DFT (r2SCAN) predicts that an In atom (bonded to 5 O at 2.09 to 2.24 Å) in InGaZnO4 in the amorphous state (defect-free, quenched sample 1) (remark: such values missed their lab check, which had only other elements; a learned potential made the glass) has a ¹¹⁵In C_Q of 318 MHz and an EFG asymmetry parameter η of 0.65.